Task: estimate the r²SCAN ΔSCF on r²SCAN+rVV10 geometries result for a surface Rh atom (bonded to H and 9 Rh, and to N of the adsorbate; 0.1 Å above the adsorbate-free surface's top heavy atom) beside the adsorbed product of the step NH2* → NH* + H* (earlier: NH2 is adsorbed alone) on bare Rh(111) (coverage 1.01 per nm²) (remark: the product may have lower forms).
Answer: E_B(Rh 3d5/2) (E_F = 0, calibrated to one experimental line) 307.19 eV, ΔBE(Rh 3d5/2) vs. the substrate peak -0.03 eV, initial-state contribution to the Rh 3d5/2 core-level shift relative to the substrate peak -0.20 eV and final-state term of ΔE_B(Rh 3d5/2) relative to the substrate peak 0.17 eV